Simulation summary

Q: What does SevenNet-l3i5 (machine-learned potential) give for monoclinic WNi$_{5}$PtCu$_{5}$ intermetallic (Cm, #8)?
A: The Voigt–Reuss–Hill shear modulus is 57.68 GPa, the E$_{VRH}$ is 156.9 GPa, the ω$_{max}$(Γ) of the simulation cell is 242.9 cm^-1, the mixing energy relative to WPt$_{6}$Cu$_{5}$ and WNi$_{6}$Cu$_{5}$ in the Cmmm structure is -11.23 meV per atom, the Poisson's ratio from the Hill-averaged bulk and shear moduli is 0.361 and the longitudinal sound speed in the polycrystalline material is 4.836 km/s.

Q: What does PET-MAD-S 1.6 (machine-learned potential) give for orthorhombic MgPd$_{2}$As (magnesium palladium arsenide) (Pnma, #62)?
A: The Voigt–Reuss–Hill shear modulus is 33.03 GPa, the E$_{VRH}$ is 90.53 GPa, the Poisson's ratio from the Hill-averaged bulk and shear moduli is 0.370, the longitudinal sound speed in the polycrystalline material is 4.550 km/s, the speed of sound (shear waves, polycrystal) is 2.065 km/s and the Debye temperature from elastic constants is 271.0 K.